compound	system	theory	remark	result
amorphous In-Ga-Zn oxide (In:Ga:Zn = 1:1:2)	In atom (neighbours O at 2.10, 2.13, 2.15, 2.16 and 2.18 Å; nearest metal Ga at 2.99 Å; 3.16 Å from the defect) at interstitial H (charge 0; as H on metal; nearest metals Zn at 1.7 Å, Zn at 1.7 Å, Ga at 2.7 Å, Zn at 3.1 Å and In at 3.2 Å)	LAK on r2SCAN geometries	a learned potential made the glass; the structure isn't a minimum in HSE06; the isotropic part lacks core polarization; this form is never the stable one in HSE06	isotropic hyperfine constant A_iso of ¹¹⁵In -62.3 MHz; ¹¹⁵In HFCC (smallest-magnitude principal component) -61.0 MHz; ¹¹⁵In hyperfine interaction along the principal axis of second-strongest coupling -62.4 MHz; principal ¹¹⁵In hyperfine coupling constant of greatest magnitude -63.6 MHz
amorphous HfO2 with 6.7 OH per nm²	methoxo(methyl)bis(methylcyclopentadienyl)hafnium adsorbed on a full inhibitor layer of trimethoxy(propyl)silane (bound by Si(nPr)(OMe)3 + H* → SiC5H13O2* + CH4O; 2.5 per nm²), 1.19 nm² cell	transition-state theory on ωB97M-V//r2SCAN+rVV10	not checked against measurements; one patch of a glass that a learned potential made; with estimated vibrations	activation energy for molecular desorption from the Arrhenius equation at 250 °C 0.87 eV; log10 of the rate constant for non-dissociative desorption in s⁻¹ at 150 °C 8.4; log10 of the rate constant for non-dissociative desorption in s⁻¹ at 250 °C 10.4; log10 of the rate constant for non-dissociative desorption in s⁻¹ at 350 °C 11.7
COOH* → COH* + O* on Mo(111)	-	rev-vdW-DF2	-	O–C distance in the transition state, breaking bond 1.74 Å; ν‡ (magnitude of the imaginary frequency, fixed slab) 514 cm^-1; transition-state net Bader charge of the adsorbate -1.54 e; zero-point energy correction to the forward activation energy -0.08 eV
α-quartz SiO2	defect pair of As substituting for Si and a Si vacancy defect (As_Si–Vac_Si), charge 0, spin 1/2, about C1 symmetry, nucleus: Si with 4 O at 1.61 to 1.62 Å, 3.12 Å from the atom with the most spin	DD-PBE0 on HSE06 geometries	the isotropic part lacks core polarization	Fermi-contact hyperfine coupling a for silicon-29 0.06 MHz; axial component b of the ²⁹Si hyperfine tensor (A∥ = a + 2b) -0.43 MHz